r²SCAN on HSE06 geometries predicts that F on C's site next to a vacancy of Si in 4H-SiC [P63mc] (4H polytype, charge +1, spin 1, on the hexagonal site of Si and the quasi-cubic site of C, about Cs symmetry, nucleus: Si with 4 C at 1.82 to 1.90 Å, 1.82 Å from the atom with the most spin) has a N↑ − N↓ in the atom's Voronoi cell of 0.012 electrons.
HSE06 gives Fe at an interstitial site (Fe_i) in m-hafnium(IV) oxide (charge -1, spin 1/2, about C1 symmetry, nucleus: Hf with 7 O at 2.04 to 2.25 Å, 4.43 Å from the atom with the most spin) a N↑ − N↓ in the atom's Voronoi cell of 0.005 electrons and a d contribution to the site's PAW-sphere spin magnetisation of 0.004 electrons.
PBEsol on HSE06 geometries gives vanadium (V, which isn't a vacancy) on Si's site in α-quartz SiO2 [P3221] (charge -1, spin 1, about C2 symmetry, nucleus: Si with 4 O at 1.61 to 1.62 Å, 4.39 Å from the atom with the most spin, mean of 2 alike) a N↑ − N↓ in the atom's Voronoi cell of 0.000 electrons.
DD-PBE0 on HSE06 geometries gives Sb on Si's site next to interstitial Si in diamond cubic Si [Fd-3m] (charge 0, spin 1/2, about Cs symmetry, nucleus: Si with 4 Si at 2.33 to 2.36 Å, 5.25 Å from the atom with the most spin, mean of 2 alike) a N↑ − N↓ in the atom's Voronoi cell of 0.014 electrons.
DD-PBE0 on HSE06 geometries gives an O-site vacancy (V_O) in C-type yttrium sesquioxide (charge -1, spin 1/2, about C1 symmetry, nucleus: Y with 6 O at 2.24 to 2.38 Å, 3.9 Å from the atom with the most spin) a N↑ − N↓ in the atom's Voronoi cell of 0.088 electrons.
HSE06 gives the H–O complex (H_i–O_i) in zinc-blende SiGe (an ordered alloy, charge 0, spin 1/2, about Cs symmetry, nucleus: Ge with 3 Si at 2.38 to 2.39 Å and 1 O at 2.60 Å, with the most spin) (remark: this charge is never the stable one) a N↑ − N↓ in the atom's Voronoi cell of 0.456 electrons, a s contribution to the site's PAW-sphere spin magnetisation of 0.038 electrons and a spin-up minus spin-down p occupation in the atom's PAW sphere of 0.222 electrons.
PBEsol on HSE06 geometries predicts that a N-site vacancy (V_N) in sinoite (disilicon dinitride oxide) (charge -2, spin 1/2, about C1 symmetry, nucleus: Si with 1 O at 1.72 Å, 2 N at 1.88 to 1.98 Å and 2 Si at 2.36 to 2.37 Å, with the most spin) has a N↑ − N↓ in the atom's Voronoi cell of 0.262 electrons.
PBEsol on HSE06 geometries predicts that a Mg atom occupying a Si lattice site (Mg_Si) in β-trisilicon tetranitride [No. 176] (charge 0, spin 1, about Cs symmetry, nucleus: Si with 4 N at 1.65 to 1.77 Å, 3.56 Å from the atom with the most spin, mean of 2 alike) has a N↑ − N↓ in the atom's Voronoi cell of 0.002 electrons.